Ga2InN3 in I4/mmm by GGA-PBE -> volume 11.0 Å³ per atom
O6Pb2TaTl in Fm-3m by SevenNet-l3i5 (machine-learned potential) -> energy of formation -1.54 eV per atom
2H-silicon carbide in P6_3mc, -0.75% uniaxial deformation along [11-20] by GFN1-xTB (tight binding) -> hole mass (harmonic mean over directions) 1.053 m_e, energy relative to the unstrained cell 0.706 meV/atom, uniaxial stress, positive in tension -2.664 GPa [experiment: unstrained SiC (α, P63mc): hole mass 1 m_e (weighted average)]
MoReS3Se in P3m1, -3% biaxial strain in (0001), no Poisson relaxation by optB88-vdW -> density of states within about 0.2 eV of the Fermi level 0.271 states/eV per atom
Mn3Cu3SbP2 in P-6 by GGA-PBE (remark: not the ground state) -> density 7.124 g/cm³, mean distance to the nearest neighbour 2.418 Å, lattice constant a 6.341 Å, lattice constant c 3.609 Å, mean distance from the Cu site to its 12 nearest neighbours 2.687 Å
AlTa in P3m1 by EAM (force field) -> volume 17.6 Å³ per atom
Nb2RuSi4Zr in Pm by GGA-PBEsol -> density of states within about 0.2 eV of the Fermi level 0.593 states/eV per atom
MgHfSi in P63/mmc by PET-MAD-S 1.6 (machine-learned potential) (remark: without LO-TO splitting) -> top optical phonon 390 cm⁻¹
Au2PdPt in P2/m by SevenNet-0 (machine-learned potential) -> shear modulus (Hill average) 26.54 GPa, Young's modulus (Hill average) 75.57 GPa, Poisson's ratio (Hill average) 0.424, longitudinal speed of sound in a polycrystal 3.414 km/s, transverse speed of sound in a polycrystal 1.243 km/s, elastic Debye temperature 164.1 K
AgCuAl2 in P-6m2, +1% biaxial strain in the (10-10) plane by SevenNet-0 (machine-learned potential) -> energy relative to the unstrained cell 0.904 meV/atom, mean in-plane stress, positive in tension 0.934 GPa
Ge2PtZn in P-3m1 by GGA-PBE -> energy of formation -0.20 eV per atom
iron(III) sulfide in R-3c, +1.5% uniaxial deformation along [0001] by PET-MAD-S 1.6 (machine-learned potential) -> volume 13.6 Å³ per atom